First-principles data

DFT (PBE) gives InAlO₃ [P6₃/mmc] a D_calc of 5.61 g/cm³, an energy above the convex hull of competing phases of 34 meV atom⁻¹ and a cohesive energy of 5.26 eV atom⁻¹. r²SCAN+rVV10 gives Zn₃ScAlO₆ [R3m] a D_calc of 4.96 g/cm³, an energy above the convex hull of competing phases of 38 meV atom⁻¹ and a cohesive energy of 5.28 eV atom⁻¹. r2SCAN meta-GGA predicts that Zr₃Cu₄Si₆ [I4/mmm] has a D_calc of 5.95 g/cm³, an energy above the convex hull of competing phases of -13 meV atom⁻¹, a cohesive energy of 5.20 eV atom⁻¹ and a density of states at the Fermi energy of 0.21 per eV per atom. r²SCAN+rVV10 gives K₄GeSe₄ [P-43n] a D_calc of 3.15 g/cm³, an energy above the convex hull of competing phases of -35 meV atom⁻¹ and a cohesive energy of 3.25 eV atom⁻¹. In the lab, K4GeSe4 (cubic) shows a density of 3.155 g/cm³ (203 K, X-ray density). r2SCAN meta-GGA gives Tl₂CaO₄ [Cmcm] a D_calc of 8.78 g/cm³, an energy above the convex hull of competing phases of -1 meV atom⁻¹ and a cohesive energy of 4.01 eV atom⁻¹. r2SCAN meta-GGA gives LaCu3Zn2 [P6/mmm] a D_calc of 7.73 g/cm³, an energy above the convex hull of competing phases of 35 meV atom⁻¹, a cohesive energy of 3.31 eV atom⁻¹ and a density of states at the Fermi energy of 0.53 per eV per atom. r2SCAN meta-GGA predicts that DyLuS3 [Pnma] has a D_calc of 6.93 g/cm³ and an energy above the convex hull of competing phases of 20 meV atom⁻¹. r²SCAN+rVV10 gives TlPb₂Se₆ [I4/mcm] a D_calc of 7.35 g/cm³, an energy above the convex hull of competing phases of 32 meV atom⁻¹, a cohesive energy of 3.10 eV atom⁻¹ and a density of states at the Fermi energy of 0.52 per eV per atom.